Q: What does PBEsol ΔSCF on r2SCAN+rVV10 geometries give for a surface Zr atom (bonded to 7 O, and to O of the adsorbate; 1.7 Å below the adsorbate-free surface's top heavy atom) beside adsorbed atomic O on hydroxylated monoclinic ZrO2(-111) surface (4.5 bridging OH/nm²) (coverage = 0.75/nm2) (remark: its lab check passed, but had no case like this; a bond of the surface opens; less sure for a transition metal in a compound)?
A: The binding energy offset of the zirconium 3d5/2 photoemission peak from the substrate's own peak is 0.17 eV.